1. ordered MgTe0.5Se0.5 in I-42d, #122, Br replacing Se (BrSe): r2SCAN+rVV10 with HSE06 band edges (0/+) defect level above the top of the valence band 3.14 eV, (0/+) defect level below the bottom of the conduction band 0.13 eV
2. CuInHfS4 in Imma, #74, In-on-Hf antisite (InHf): HSE06 (-/0) defect level above the top of the valence band 0.02 eV, (-/0) defect level below the bottom of the conduction band 1.28 eV
3. orthorhombic ZnGeN2 in Pna21, #33, O replacing N (ON), on the 4a site, fractional coordinates 0.1, 0.14, 0.39: r2SCAN with HSE06 band edges (0/+) defect level above the top of the valence band 3.22 eV, (0/+) defect level below the bottom of the conduction band 0.03 eV
4. beta-PbO in Pbcm, F on O's site: r2SCAN+rVV10 with HSE06 band edges (remark: further charges may be stable) (-/+) defect level above the top of the valence band 2.92 eV, (-/+) defect level below the bottom of the conduction band 0.04 eV